Calculated properties

DFT (r2SCAN) gives the Fe interstitial (Fe_i) in wurtzite AlN in P6_3mc, hexagonal (defect charge of +2) an on-site force constant of Fe along the softest direction of 21.3 eV/Å², an on-site force constant of Fe along the intermediate principal axis of 29.8 eV/Å² and an on-site spring constant k_max of iron in the direction of greatest stiffness of 29.8 eV/Å².